DFT results

Crystal & Symmetry & Theory & Result \\
\hline
TiTaGaC & P-6m2 & DFT (r2SCAN) & mean Bader effective charge Q_B of Ti 1.51 e; mean Bader effective charge Q_B of Ta 1.32 e; mean Bader effective charge Q_B of Ga -0.81 e; mean Bader effective charge Q_B of C -2.02 e \\
Sr2YbMoO6 & P21/c & r2SCAN+U & mean Bader effective charge Q_B of Sr 1.62 e; mean Bader effective charge Q_B of Yb 2.05 e; mean Bader effective charge Q_B of Mo 2.69 e; mean Bader effective charge Q_B of O -1.33 e \\
Ta5Te8 & C2/m & r2SCAN+rVV10 & mean Bader effective charge Q_B of Ta 1.15 e; mean Bader effective charge Q_B of Te -0.72 e \\
ZnCrSiO5 & P-1 & r2SCAN+U & mean Bader effective charge Q_B of Zn 1.41 e; mean Bader effective charge Q_B of Cr 2.15 e; mean Bader effective charge Q_B of Si 3.31 e; mean Bader effective charge Q_B of O -1.38 e \\